DFT results

A surface Ga atom (bonded to 3 N, and to C of the adsorbate; 0.1 Å above the adsorbate-free surface's top heavy atom) beside intact adsorbed AlEt3 on bare GaN(10-10) (coverage 1.01 per nm²) was studied in r²SCAN ΔSCF on r²SCAN+rVV10 geometries (remark: its lab check passed, but had no case like this; at best metastable, as a reacted form is lower), where its Ga 2p3/2 BE shift from the substrate signal equals 0.16 eV, its initial-state component of the Ga 2p3/2 binding energy shift with respect to the substrate line equals 0.10 eV and its final-state relaxation term in BE(Ga 2p3/2) − BE(substrate Ga 2p3/2) equals 0.06 eV.